First-principles data

Calculations on the reaction CH3CH2CHC* → CH3CHCHC* + H* on Si/Ti-terminated C54-TiSi2(131) (axes a < b < c) with optB88-vdW//rev-vdW-DF2 (remark: the same calculation in rev-vdW-DF2 missed its lab check) yield an activation energy (Ea) relative to the adsorbed reactant state of 0.42 eV.
Calculations on a Ga atom (bonded to 5 O; 3.46 Å from the defect) at an O vacancy holding one H (charge -1; as H on metal; the missing O was bonded to 3 Ga; nearest metals Ga at 1.8 Å, Ga at 1.8 Å, Ga at 2.5 Å, Ga at 3.4 Å and Ga at 3.7 Å) in amorphous gallium zinc oxide with an atomic Ga:Zn ratio of 5:1 with r2SCAN meta-GGA (remark: not checked against measurements; a learned potential made the glass; metals trap two of the electrons; without the cell's charged background, about 0.2 eV higher per unit of positive charge; with the core hole its sign may differ) yield an initial-state gallium 1s core-electron binding energy minus its mean value in the film without defects of -0.24 eV and a Ga 1s BE shift (initial state only, same atom, defective minus pristine) of 0.08 eV.
Calculations on Sc_Si-C_i in 4H-silicon carbide (4H polytype, charge 0, spin 1/2, on the quasi-cubic site of Si, about Cs symmetry, nucleus: Si with 4 C at 1.83 to 1.95 Å, 4.6 Å from the atom with the most spin) with PBEsol on HSE06 geometries yield a Voronoi spin population of the atom of 0.012 electrons.
Calculations on As substituting for Si at the Σ9 (221)[1-10] symmetric tilt grain boundary in diamond-cubic Si (Si site at 1.6 Å from the boundary plane, net charge +1, 1 solute/1.33 nm²) with r2SCAN meta-GGA (remark: not checked against measurements; no finite-size charge correction) yield a segregation energy ΔE_seg from a bulk Si substitutional site (negative if bound) of 0.00 eV.